- orthorhombic Al4As3Sb (Pmm2, No. 25), +0.5% biaxial strain in the (001) plane: GFN1-xTB (tight binding) mean atomic volume 22.6 Å3/atom
- rhombohedral RbLi2BiCl6 (R-3, No. 148): r²SCAN+D4 (remark: doubtful: it includes the strain energy of another functional's geometry) formation energy -1.80 eV/atom
- BaSr2HfSn2O9 (P3m1): mTASK (remark: doubtful) directional harmonic mean hole mass ⟨1/m_h*⟩⁻¹ 1.184 m_0
- tetragonal EuZn2GaSi (I4mm, No. 107): PET-OMat-S (machine-learned potential) arithmetic mean of the Voigt and Reuss shear moduli 45.55 GPa, VRH Young's modulus 110.5 GPa, C11 121.0 GPa, C12 22.61 GPa, C13 41.74 GPa, C33 124.5 GPa
- triclinic CsPOBrCl3 (P1, No. 1): PBEsol formation energy -1.26 eV/atom
- orthorhombic Sr6SiGeO2 (Imm2, No. 44): revPBE0 computed bandgap energy 1.29 eV
- trigonal In3AlPAs3 (P3m1, No. 156): HSE06 computed bandgap energy 0.92 eV
- cubic MgSiO3 perovskite: MS-PBEl computed E_g^dir 4.719 eV; vs observed: MgSiO3 (enstatite, Pbca): band gap 8.8 eV (300 K, normal-incidence specular reflectance)
- FrTl2NbS4 (I-42m), -1.6% uniaxial strain along [110]: PBEsol mean atomic volume 30.8 Å3/atom
- monoclinic AuPdIn2 (Pm, No. 6): N12 density of states within about 0.2 eV of the Fermi energy 0.383 states/eV per atom
- stannite-type Cu2HgSiTe4, +3% biaxial strain in the (110) plane: LDA (remark: without LO-TO splitting) top zone-centre optical mode 334 cm-1
- trigonal ZnS (P3m1, No. 156), -1% biaxial strain in the (10-10) plane: DD-r²SCANH (remark: doubtful: the k-mesh, or the interpolation on it, may be too coarse) computed E_g^dir 3.866 eV; vs observed: unstrained ZnS (cubic, F-43m): band gap 3.68 eV (298 K)
- cubic NbOs3 (Pm-3m, No. 221): N12 density of states within about 0.2 eV of the Fermi energy 1.059 states/eV per atom, mean magnitude of the group velocity on the Fermi surface 4.881 10⁵ m/s
- tetragonal BaMoO4 (I4_1/amd, No. 141): r²SCAN+rVV10 (remark: doubtful) directional harmonic mean hole mass ⟨1/m_h*⟩⁻¹ 2.635 m_0
- rhombohedral CsBa2O6At (R-3, No. 148): HISS effective mass of electrons 0.69 m_0
- tetragonal CdHgZn2S4 (I-4, No. 82), on the lattice of CdHgZn2Se4: r²SCAN0 computed E_g^dir 2.496 eV
- trigonal Nb2CuCS2 (P3m1, No. 156), -0.5% biaxial strain in the (11-20) plane: TM density of states within about 0.2 eV of the Fermi energy 0.266 states/eV per atom
- cubic Ag4LaY (F-43m, No. 216): rSCAN density of states within about 0.2 eV of the Fermi energy 0.970 states/eV per atom
- rhombohedral Sc2InAlN4 (R-3m, No. 166): PET-MAD-S 1.6 (machine-learned potential) bulk modulus B 212 GPa
- trigonal PSeCl (P3m1, No. 156): PBEsol+D3 C13 16.17 GPa, C33 43.52 GPa, C44 14.87 GPa, isotropic Poisson ratio (VRH) 0.243
- BaLa2Hg3 (P4/mmm): PET-OMAD-S (machine-learned potential) bulk modulus B 44 GPa
- Sr4PbS5 (I4/mmm): r2SCAN (remark: without LO-TO splitting) top zone-centre optical mode 257 cm-1
- TaW3Si8 (Pmmm): HSE06 formation energy -0.39 eV/atom
- tetragonal Sc4Zr2Cr2ON (I4/mmm, No. 139): HSE06 (remark: doubtful) mean atomic volume 17.6 Å3/atom